Computed values

According to HISS, trigonal Fe₂Co₃Pd₃ in #156 has an electronic DOS in a window of about ±0.2 eV centered on the Fermi energy of 0.280 states/eV per atom, a spin polarisation near the Fermi level of -29.77 % and a maximum spin magnetic moment on a single atom of 3.486 μB.
At the PET-OMat-S (machine-learned potential) level, AgPSe in Pnma shows a Debye temperature from elastic constants of 185.7 K.
At the WC level, a (110)-oriented tetragonal Sc₂ZrZn surface in #123 (9.0 Å slab) (remark: doubtful: it includes the strain energy of another functional's geometry) shows an E_surf of 1.37 J/m2.
According to rev-vdW-DF2, a (010)-oriented orthorhombic SrPtCuAl₅ surface in #44 (18.2 Å slab) (remark: doubtful: it includes the strain energy of another functional's geometry) has an E_surf of 1.35 J/m2.
According to r2SCAN+SOC, a neutral Nb-on-Ti antisite (site 3 of 3) in NbTi3O8 in Pmm2 (24-atom cell) has an electronic DOS in a window of about ±0.4 eV centered on the Fermi energy of 0.510 states/eV per atom.
According to r2SCAN meta-GGA, a (100)-oriented orthorhombic Ti₃Ta surface in #44 (7.0 Å slab) has a workfunction of 3.32 eV.
At the r2SCAN+rVV10 level, Nb_Mo (site 1 of 3) in hexagonal Mo₂STe₃ in #187 (1 in every 12 substituted) (remark: doubtful) shows a net magnetic moment of the simulation cell (spin only) of 0.146 μB and a maximum spin magnetic moment on a single atom of 0.051 μB.
At the DFT (PBEsol) level, a (110)-oriented tetragonal HfTiMoNi surface in #99 (11.2 Å slab) shows an E_surf of 2.30 J/m2.
At the DFT (PBEsol) level, monoclinic PbCdSn₃Te₅ in #8 shows an average volume per atom of 30.7 A^3/atom.
According to PBEsol+SOC, a (110)-oriented half-Heusler MnRhSb surface (4.2 Å slab) has a theoretical band gap Eg of 0.00 eV.
According to HSE06 hybrid DFT, tetragonal PtCu₂ in #141 has an electronic DOS in a window of about ±0.4 eV centered on the Fermi energy of 0.310 states/eV per atom.
At the vdW-DF3-opt2 level, a (010)-oriented monoclinic CaP₄ surface in #14 (12.9 Å slab) shows a theoretical minimum direct energy gap of 0.936 eV.
At the HISS level, a (112̄0)-oriented rhombohedral Hf₃NbN₄ surface in #166 (4.7 Å slab) shows a workfunction of 3.54 eV.
At the mBEEF level, orthorhombic CuSiO₃ in #51 (remark: not the ground state) shows a maximum spin magnetic moment on a single atom of 0.717 μB.
According to revTPSS, In_Si in cubic Sc₃SiC in #221 (doped with 25% indium) has an electronic DOS in a window of about ±0.4 eV centered on the Fermi energy of 0.366 states/eV per atom.
According to WC, monoclinic Sr₂As₅P in #8 has an electronic DOS in a window of about ±0.4 eV centered on the Fermi energy of 0.131 states/eV per atom.
According to TM, orthorhombic Cs₂Ni₃Te₄ in #69 (remark: doubtful: it includes the strain energy of another functional's geometry) has an enthalpy of formation of -0.48 eV per atom.
At the HSE12s level, a (110)-oriented tetragonal Fe₂CoPd₃ surface in #123 (3.7 Å slab) (remark: doubtful: it includes the strain energy of another functional's geometry) shows an E_surf of 1.42 J/m2.
According to HSE06 hybrid DFT, a (101)-oriented tetragonal MgZr₃Co₂ surface in #123 (8.8 Å slab) has a theoretical band gap Eg of 0.00 eV.
According to HSE06 hybrid DFT, triclinic Sc₁₁Ti₂Cu₁₃O₂₆ in #2 (near configuration) (remark: doubtful: it includes the strain energy of another functional's geometry) has a pair binding energy (negative = bound) of -0.083 eV.
At the PBEsol+D3 level, a (112̄0)-oriented trigonal In₄NP₃ surface in #156 (10.0 Å slab) shows a conduction band minimum below the vacuum level of 4.54 eV.
At the r2SCAN meta-GGA level, Cu_Ni in rhombohedral IrNi in #166 (1 in every 16 substituted) shows an energy of substitution of 0.16 eV.
According to r2SCAN meta-GGA, rhombohedral PtAgCu₅Al in #160 has an average volume per atom of 13.0 A^3/atom.
According to r2SCAN meta-GGA, Vac_Rh⁰ (14-fold site) in rhombohedral CrRh₄Ga₃ in #166 (32-atom supercell, elemental reference states) has an E_f of 1.70 eV.
According to HSE06 hybrid DFT, a (112̄0)-oriented hexagonal ScTe surface in #194 (8.1 Å slab) has a theoretical band gap Eg of 0.00 eV.
At the optB88-vdW level, H substituting for O (site 1 of 3) in SiO2 in Ama2 (1 in 32) shows a net magnetic moment of the simulation cell (spin only) of 1 μB and a maximum spin magnetic moment on a single atom of 0.308 μB.
At the CAM-B3LYP level, trigonal ScAl₅N₆ in #157 shows a theoretical width of the largest electronic gap close to EF of 8.444 eV and a theoretical ε(lowest unoccupied) − ε(highest occupied) of 8.444 eV.
According to N12, tetragonal HfZr₄Zn₃ in #123 has an electronic DOS in a window of about ±0.4 eV centered on the Fermi energy of 0.834 states/eV per atom.
At the WC level, a (110) thin film of SrTl (with a thickness of about 8 Å) shows an electronic DOS in a window of about ±0.2 eV centered on the Fermi energy of 0.868 states/eV per atom.
According to r2SCAN+rVV10, Fe_Cu in monoclinic Ti₅CuSb₂ in #15 (1 in every 4 substituted) has an electronic DOS in a window of about ±0.4 eV centered on the Fermi energy of 1.056 states/eV per atom.
According to HSE06 hybrid DFT, a neutral Al vacancy (4-fold site) in La2Pd4GaAl3 in C222 (30-atom cell, from the pure elements) (remark: doubtful: it includes the strain energy of another functional's geometry) has an E_f of 1.86 eV.
According to r2SCAN meta-GGA, the (100) surface of Li2PbGeSe4 in I-42m (6.8 Å film) has a theoretical band gap Eg of 2.04 eV.